Simulation summary

Crystal & System & Method & Remark & Standard ΔG at 25 °C [kJ mol⁻¹] \\
\hline
aqueous conversion of [Ti(C2H8O7P2)(OH)2(H2O)2]²⁺ (octahedral, singlet, ligand bound by 2 phosphoryl O, protonated at alcohol O and phosphoryl O ×4) to [Ti(C2H7O7P2)(OH)(H2O)3]²⁺ (octahedral, singlet, ligand bound by 2 phosphoryl O, protonated at alcohol O and phosphoryl O ×3) & balanced by liquid water; ligand, in any protonation state: 1-hydroxyethane-1,1-diphosphonate & ωB97M-V/SMD//B3LYP-D4 with no outer waters & not checked against measurements & -9.1 \\